First-principles data

When CaAuScTe3 in No. 11 is calculated with r2SCAN+rVV10, the average Bader charge of Ca is 1.47 e, the average Bader charge of Au is -0.39 e, the average Bader charge of Sc is 1.69 e and the average Bader charge of Te is -0.93 e.
When Y4InAsTe2 in No. 10 is calculated with r2SCAN+rVV10, the average Bader charge of Y is 1.69 e, the average Bader charge of In is -1.92 e, the average Bader charge of As is -1.94 e and the average Bader charge of Te is -1.45 e.
When InIrSe3 in No. 143 is calculated with r2SCAN meta-GGA, the average Bader charge of In is 1.19 e, the average Bader charge of Ir is 0.23 e and the average Bader charge of Se is -0.47 e.
We ran r2SCAN meta-GGA on AgBi2RhO6 in No. 146 and found that its average Bader charge of Ag is 0.68 e, its average Bader charge of Bi is 2.14 e, its average Bader charge of Rh is 1.51 e and its average Bader charge of O is -1.08 e.